At the r2SCAN ΔSCF on HSE06 geometries level, an N atom (bonded to 1 Si at 1.94 Å and 3 Ga at 1.98 to 2.12 Å; 1.9 Å from the defect's centre; 0.6 Å into the GaN from the interface at the N face (000-1) of GaN) at a Si dangling bond (backed by three N) (charge +1; 0.6 Å into the amorphous Si3N4 from the interface at the N face (000-1) of GaN) in a stack of Si3N4/GaN (polar faces) (remark: atoms' shifts narrowly missed their lab check; one small model of the interface) shows a N 1s core-level shift relative to the same atom in the defect-free structure of 1.76 eV.